Calculated properties

| formula | space group | system | functional | result |
|---|---|---|---|---|
| Ge5Si3 | Cm | -1% biaxial strain in the (010) plane | PBEsol | V/N 21.3 Å³/atom |
| SnMg₃O | Pm3̄m | - | PBEsol | V/N 16.4 Å³/atom |
| Ta | Im3̄m | -1.5% biaxial strain in the (111) plane, other dimensions held | PBEsol | ρλ figure of merit for basal-plane transport 4.013 10⁻¹⁶ Ω m²; ρλ along the c-axis 3.958 10⁻¹⁶ Ω m²; strain energy Es 11.29 meV/atom; mean biaxial stress (tension positive) -7.223 GPa |
| SrCaPdGa | Amm2 | - | PBEsol | calculated band gap Eg 0.00 eV |
| Ba2Ca2Ag3AuBi4 | Cm | - | PBEsol | formation energy -0.66 eV per atom |
| Hg₄SSe₂Te | P3m1 | - | r²SCAN | crystal density 7.722 g cm⁻³; mean nearest-neighbour distance 2.659 angstrom; lattice parameter a 4.393 angstrom; length of lattice vector c 14.41 angstrom; mean bond length between the Hg site and its 4 nearest neighbours 2.697 angstrom |
| AlLaCO | P6₃mc | - | SCAN | calculated direct gap Eg,dir 1.780 eV |
| La₃Cs₃Te₅S | Cm | - | r²SCAN | V/N 42.2 Å³/atom |